Simulation summary

formula, space group, system, method, remark, result
rhombohedral Ag2ZrTeO6, R-3, mobile holes (h⁺), r²SCAN+SOC, -, thermoelectric power (TEP) at 900 K with doping of 1e+18 per cubic centimetre 884 uV/K; thermoelectric power (TEP) at 900 K with doping of 1e+19 per cubic centimetre 686 uV/K; thermoelectric power (TEP) at 900 K with doping of 1e+20 per cubic centimetre 488 uV/K; thermoelectric power (TEP) at 900 K with doping of 1e+21 per cubic centimetre 291 uV/K
orthorhombic RbBF4, Pnma, electrons in the conduction band, r²SCAN+SOC, -, thermoelectric power (TEP) at 900 K with doping of 1e+18 per cubic centimetre -564 uV/K; thermoelectric power (TEP) at 900 K with doping of 1e+19 per cubic centimetre -367 uV/K; thermoelectric power (TEP) at 900 K with doping of 1e+20 per cubic centimetre -181 uV/K
orthorhombic BaYAuTeSe2, Cmcm, mobile holes (h⁺), HSE06+SOC, -, thermoelectric power (TEP) at 900 K with doping of 1e+18 per cubic centimetre 599 uV/K; thermoelectric power (TEP) at 900 K with doping of 1e+19 per cubic centimetre 402 uV/K; thermoelectric power (TEP) at 900 K with doping of 1e+20 per cubic centimetre 211 uV/K; thermoelectric power (TEP) at 900 K with doping of 1e+21 per cubic centimetre 71 uV/K
monoclinic NaInW2O8, P2/c, electrons in the conduction band, r²SCAN+SOC, "The electrons are so heavy that they may hop rather than move in bands, which the calculation assumes", thermoelectric power (TEP) at 900 K with doping of 1e+18 per cubic centimetre -827 uV/K; thermoelectric power (TEP) at 900 K with doping of 1e+19 per cubic centimetre -629 uV/K; thermoelectric power (TEP) at 900 K with doping of 1e+20 per cubic centimetre -430 uV/K; thermoelectric power (TEP) at 900 K with doping of 1e+21 per cubic centimetre -228 uV/K
trigonal K2Pb2Ge2O7, P-3, electrons in the conduction band, HSE06+SOC, -, thermoelectric power (TEP) at 900 K with doping of 1e+18 per cubic centimetre -650 uV/K; thermoelectric power (TEP) at 900 K with doping of 1e+19 per cubic centimetre -452 uV/K; thermoelectric power (TEP) at 900 K with doping of 1e+20 per cubic centimetre -260 uV/K; thermoelectric power (TEP) at 900 K with doping of 1e+21 per cubic centimetre -108 uV/K
rhombohedral ordered Mg0.75Zn0.25O, R-3m, electrons in the conduction band, HSE06+SOC, -, thermoelectric power (TEP) at 900 K with doping of 1e+18 per cubic centimetre -506 uV/K; thermoelectric power (TEP) at 900 K with doping of 1e+19 per cubic centimetre -310 uV/K; thermoelectric power (TEP) at 900 K with doping of 1e+20 per cubic centimetre -134 uV/K
monoclinic BeAlSiO4(OH), P21/c, mobile holes (h⁺), HSE06+SOC, -, thermoelectric power (TEP) at 900 K with doping of 1e+18 per cubic centimetre 810 uV/K; thermoelectric power (TEP) at 900 K with doping of 1e+19 per cubic centimetre 612 uV/K; thermoelectric power (TEP) at 900 K with doping of 1e+20 per cubic centimetre 413 uV/K; thermoelectric power (TEP) at 900 K with doping of 1e+21 per cubic centimetre 214 uV/K
rhombohedral LaZr3F15, R3m, mobile holes (h⁺), HSE06+SOC, "The holes are so heavy that they may hop rather than move in bands, which the calculation assumes", thermoelectric power (TEP) at 900 K with doping of 1e+18 per cubic centimetre 848 uV/K; thermoelectric power (TEP) at 900 K with doping of 1e+19 per cubic centimetre 650 uV/K; thermoelectric power (TEP) at 900 K with doping of 1e+20 per cubic centimetre 452 uV/K; thermoelectric power (TEP) at 900 K with doping of 1e+21 per cubic centimetre 254 uV/K
monoclinic Sr2ScNbO6, C2/m, mobile holes (h⁺), HSE06+SOC, -, thermoelectric power (TEP) at 900 K with doping of 1e+18 per cubic centimetre 849 uV/K; thermoelectric power (TEP) at 900 K with doping of 1e+19 per cubic centimetre 651 uV/K; thermoelectric power (TEP) at 900 K with doping of 1e+20 per cubic centimetre 453 uV/K; thermoelectric power (TEP) at 900 K with doping of 1e+21 per cubic centimetre 258 uV/K
monoclinic Rb3CuO2, P21/c, mobile holes (h⁺), HSE06+SOC, "The holes are so heavy that they may hop rather than move in bands, which the calculation assumes", thermoelectric power (TEP) at 900 K with doping of 1e+18 per cubic centimetre 865 uV/K; thermoelectric power (TEP) at 900 K with doping of 1e+19 per cubic centimetre 667 uV/K; thermoelectric power (TEP) at 900 K with doping of 1e+20 per cubic centimetre 469 uV/K; thermoelectric power (TEP) at 900 K with doping of 1e+21 per cubic centimetre 270 uV/K
α-Mg3N2, -, mobile holes (h⁺), HSE06+SOC, -, thermoelectric power (TEP) at 900 K with doping of 1e+18 per cubic centimetre 875 uV/K; thermoelectric power (TEP) at 900 K with doping of 1e+19 per cubic centimetre 676 uV/K; thermoelectric power (TEP) at 900 K with doping of 1e+20 per cubic centimetre 478 uV/K; thermoelectric power (TEP) at 900 K with doping of 1e+21 per cubic centimetre 280 uV/K
rhombohedral SrTi4(PO4)6, R-3, mobile holes (h⁺), r²SCAN+SOC, "The holes are so heavy that they may hop rather than move in bands, which the calculation assumes", thermoelectric power (TEP) at 900 K with doping of 1e+18 per cubic centimetre 846 uV/K; thermoelectric power (TEP) at 900 K with doping of 1e+19 per cubic centimetre 647 uV/K; thermoelectric power (TEP) at 900 K with doping of 1e+20 per cubic centimetre 449 uV/K; thermoelectric power (TEP) at 900 K with doping of 1e+21 per cubic centimetre 250 uV/K
monoclinic BiIn3S4, Cc, electrons in the conduction band, r²SCAN+SOC, "The undoped crystal's own electrons and holes change the coefficient by 10 μV/K or more up to 10¹⁸ per cm³ at 900 K, and the second set's often at heavier doping and lower temperature too. Those values hang on the gap, and on giving electrons and holes the same relaxation time. r2SCAN usually makes a gap too narrow. HSE06 gives these bands a gap of 1.05 eV", thermoelectric power (TEP) at 900 K with doping of 1e+18 per cubic centimetre -426 uV/K; thermoelectric power (TEP) at 900 K with doping of 1e+19 per cubic centimetre -294 uV/K; thermoelectric power (TEP) at 900 K with doping of 1e+20 per cubic centimetre -131 uV/K
Se2S, P1, holes, HSE06+SOC, -, thermoelectric power (TEP) at 900 K with doping of 1e+18 per cubic centimetre 772 uV/K; thermoelectric power (TEP) at 900 K with doping of 1e+19 per cubic centimetre 574 uV/K; thermoelectric power (TEP) at 900 K with doping of 1e+20 per cubic centimetre 376 uV/K; thermoelectric power (TEP) at 900 K with doping of 1e+21 per cubic centimetre 186 uV/K
MgAgSb, F-43m, holes, HSE06+SOC, -, thermoelectric power (TEP) at 900 K with doping of 1e+18 per cubic centimetre -1 uV/K; thermoelectric power (TEP) at 900 K with doping of 1e+19 per cubic centimetre -1 uV/K; thermoelectric power (TEP) at 900 K with doping of 1e+20 per cubic centimetre 1 uV/K; thermoelectric power (TEP) at 900 K with doping of 1e+21 per cubic centimetre 19 uV/K
Rb2PbO3, Cmc21, holes, r²SCAN+SOC, "The holes are so heavy that they may hop rather than move in bands, which the calculation assumes", thermoelectric power (TEP) at 900 K with doping of 1e+18 per cubic centimetre 872 uV/K; thermoelectric power (TEP) at 900 K with doping of 1e+19 per cubic centimetre 674 uV/K; thermoelectric power (TEP) at 900 K with doping of 1e+20 per cubic centimetre 475 uV/K; thermoelectric power (TEP) at 900 K with doping of 1e+21 per cubic centimetre 276 uV/K